First-principles data

compound & system & method & remark & result \\
\hline
α-cristobalite SiO2(101) with 4.9 single silanols per nm² & etch step (*O)2ZrF2 + HF(g) → (*O)ZrF3···*OH (HF adding across the Zr-O back bond; once the site has reacted with 1 HF; Zr in place of the reacting Si atom; the site also has a dative bond to *OH), 1.63 nm² cell & rev-vdW-DF2//r2SCAN+rVV10 & r2SCAN+rVV10 missed its lab check on barriers & activation barrier (from the adsorbed state) 0.21 eV; transition-state energy (relative to the separated reactants) -0.38 eV; reverse barrier 0.27 eV \\
stepped silicon (001)-(2×1) surface, nonrebonded SB edge structure, all other surface sites capped by H & reaction SiH2Cl2(g) → SiH2Cl* + Cl* (dissociative adsorption) at two neighbouring atoms of a step's edge (bare Si and bare Si), 4.73 nm² surface cell & HSE06-D3(BJ)//r2SCAN+rVV10 & r2SCAN+rVV10 missed its lab check on barriers; a spin crossing wasn't calculated & activation barrier (from the adsorbed state) 0.18 eV; transition-state energy (relative to the separated reactants) -0.35 eV; reverse barrier 2.20 eV; overall barrier (largest rise from any state to a later one) 0.18 eV \\